DFT results

formula	space group	case	method	remark	result
hexagonal GaN	-	complex formed by Si replacing Ga and a native N interstitial, charge 0, atom: Ga with 4 N at 1.84 to 1.95 Å, 2.7 Å from the defect	HSE06 ΔSCF on r2SCAN geometries	such values missed their lab check, which had only other elements	Ga 2p core-level binding energy shift from the defect-free crystal -0.49 eV
the transition state of the gas-phase reaction CoCp(CO)2 + Si(NH2)4 → Co(NH2)(CO)2 + Si(NH2)3(cyclo[CHCHCHCHCH])	-	singlet path; second reactant: a molecular model of an amino group; surface modeled: silicon nitride	ωB97X-D3(BJ)	another of the model's groups binds in the highest saddle, which may lie too low	Co-C distance (breaking bond) 3.13 Å; Co-C Mayer bond order (breaking bond) 0.00; Si-N distance (breaking bond) 1.80 Å; Si-N Mayer bond order (breaking bond) 0.91; Co-N distance (forming bond) 2.00 Å; MBO of the forming Co–N bond 0.57
GaP	F4̄3m, No. 216	full screw dislocation, Burgers vector 1/2⟨110⟩, line along ⟨110⟩, core structure: glide set, reconstructed with a double period, dipole array with cores 19 Å apart	HSE06 on r2SCAN geometries	the same calculation in r2SCAN missed its lab check; the lowest core is split in two, so its energy depends on the cell	relative core energy ΔE_core (vs the r2SCAN ground-state core) 0.019 eV/Å
isolated neutral Mg–Kr atom pair	-	lowest electronic state found, relative to the separate atoms	scalar-relativistic CCSD(T)	not checked against measurements	interaction potential at an internuclear distance of 0.5 Å 908.3 eV; interaction potential at an internuclear distance of 0.6 Å 530.5 eV; interaction potential at an internuclear distance of 0.7 Å 312.6 eV; interaction potential at an internuclear distance of 0.8 Å 193.8 eV; interaction potential at an internuclear distance of 0.9 Å 127.5 eV; interaction potential at an internuclear distance of 1 Å 88.00 eV
isolated neutral He–Ti atom pair	-	lowest electronic state found, spin-unrestricted	scalar-relativistic MP2	unlike r2SCAN's	net number of unpaired spins at a separation of 0.25 Å 2; net number of unpaired spins at a separation of 0.3 Å 2; net number of unpaired spins at a separation of 0.35 Å 2; net number of unpaired spins at a separation of 1.1 Å 2; net number of unpaired spins at a separation of 1.2 Å 2; net number of unpaired spins at a separation of 1.3 Å 2
TiSi2-type TiGe₂	-	(101) top surface, current along [10-1], single crystal with fully diffuse surfaces, with a the shortest axis and c the longest	r2SCAN + a Boltzmann size-effect model	not checked against measurements; its bulk resistivity comes from a calculation that missed its lab check	ρ_film (5 nm, 295 K) 26.0 micro-ohm cm; ρ_film (10 nm, 295 K) 20.1 micro-ohm cm; ρ_film (20 nm, 295 K) 16.8 micro-ohm cm
unsupported 12-cation-layer (101) slab cleaved from ferroelectric o-Hf₀.₅Zr₀.₅O₂ (Pca21)	-	polar axis c, Hf and Zr in alternate planes, with 3 H2O taken up on each face and 1 × (H⁺ taken off on the positive face and H⁺ added on the negative face) per 37 Å² cell	r2SCAN+rVV10	not checked against measurements	effective coordination number (ECN) in cation layer 1, counting from the positively polarised face 6.0; effective coordination number (ECN) in cation layer 2, counting from the positively polarised face 7.0; effective coordination number (ECN) in cation layer 3, counting from the positively polarised face 6.8; effective coordination number (ECN) in cation layer 4, counting from the positively polarised face 6.8; effective coordination number (ECN) in cation layer 5, counting from the positively polarised face 6.8; effective coordination number (ECN) in cation layer 6, counting from the positively polarised face 6.8
HF-mediated Ge–O bond scission in the GeO₂ model cluster Ge(OH)F₂-OGe(OH)₃ in water	-	3 further explicit waters, etchant at 1 mol/L, associative path	ωB97M-V/SMD//B3LYP-D4	this method missed its lab check	G(reactant complex) − G(separated reactants) at 25 °C 20.4 kJ/mol; Gibbs energy change from the separated reactants to the first intermediate (adduct) at 25 °C -17.9 kJ/mol; Gibbs energy at 25 °C of the second transition state, where the germanium–oxygen bond forms, referenced to infinitely separated reactants 8.9 kJ/mol; ΔG(IM2) relative to isolated reactants (adduct, T = 25 °C) -18.2 kJ/mol; relative Gibbs energy of intermediate 3 (adduct, 25 °C, separated reactants = 0) -12.7 kJ/mol; ΔG(separated reactants → adduct Int4) at 25 °C -2.9 kJ/mol